DFT results

With r²SCAN, we obtain for solute K atoms in purple plague (AuAl2) (space group Fm-3m, #225) (element-rich limits at μi = μi(pure element) or where a vacancy formation energy reaches zero, other compounds neglected) (remark: this method missed its lab check; may not be converged with the cell's size; this route is in doubt) an Au-rich equilibrium activation enthalpy of diffusion via V_Al, with its most stable site as the zero of energy of 1.01 eV and an equilibrium activation energy for diffusion by the Al vacancy mechanism, relative to its most stable site (Al-rich limit) of 1.74 eV.